Calculated properties

B_Mo defect 5.0 Å beneath the Si-terminated surface of tetragonal MoSi$_{2}$(112), optimized geometry has B off its nominal site | r²SCAN+rVV10 on rescaled rev-vdW-DF2 geometries (remark: the same calculation in rev-vdW-DF2 missed its lab check on pure metals; metastable, as the impurity lies lower away from the site) | substitution energy (B taken from gaseous BH3 minus 3/2 H2, Mo returned to solid Mo) 4.59 eV